Calculated properties

| crystal | symmetry | case | theory | remark | result |
|---|---|---|---|---|---|
| RuAl | Pm-3m | Re on Ru's site, rich limits set by the pure elements or spontaneous vacancies, ignoring other compounds | DFT (r2SCAN) | not checked against measurements | solution energy of Re under Ru-rich conditions, relative to bulk Re 1.24 eV; solution energy of Re under Al-rich conditions, relative to bulk Re -0.19 eV |
| HfB2 | P6/mmm | silver interstitial | RPBE on r2SCAN geometries | not checked against measurements; may not be converged with the cell's size; it pushes an atom of B off its site | solution energy of Ag relative to bulk Ag 10.36 eV |
| TiN | Fm-3m | scandium atom occupying a titanium lattice site | DFT (r2SCAN) | not checked against measurements | solution energy of Sc relative to bulk Sc and bulk Ti -0.37 eV |
| NbC | Fm-3m | calcium atom occupying a niobium lattice site | RPBE on r2SCAN geometries | not checked against measurements; the ideal crystal is unstable in this method | solution energy of Ca relative to bulk Ca and bulk Nb 2.30 eV |
| TaN | P-6m2 | osmium atom occupying a nitrogen lattice site, chemical potentials bounded by the elemental phases or spontaneous vacancy formation, competing compounds not considered | RPBE on r2SCAN geometries | not checked against measurements; may not be converged with the cell's size | solution energy of Os under Ta-rich conditions, relative to bulk Os 8.98 eV; solution energy of Os under N-rich conditions, relative to bulk Os 10.87 eV |
| MoSi2 | I4/mmm | Nb on Mo's site, rich limits set by the pure elements or spontaneous vacancies, ignoring other compounds | RPBE on r2SCAN geometries | not checked against measurements; may not be converged with the cell's size | solution energy of Nb under Mo-rich conditions, relative to bulk Nb 0.11 eV; solution energy of Nb under Si-rich conditions, relative to bulk Nb -1.27 eV |
| V2AlC | P63/mmc | indium atom occupying a vanadium lattice site | PBEsol on r2SCAN geometries | not checked against measurements | solution energy of In relative to bulk In and bulk V 4.01 eV |
| Ta | Im-3m | N bound to a monovacancy, N coordinated by 6 Ta, vacancy formation energy included, N from NH3 releasing H2 | r2SCAN+rVV10 on rescaled r2SCAN geometries | not checked against measurements | solution energy without ZPE correction 0.78 eV; solution energy including r2SCAN zero-point energy 0.36 eV |